Computed values

According to optB88-vdW, BaSrPdAg3Ga4 (I212121) (remark: doubtful: it includes the strain energy of another functional's geometry) has a formation energy referenced to the P-4m2 phases of Ba2PdAg3Ga4 and Sr2PdAg3Ga4 of 1.237 meV atom⁻¹.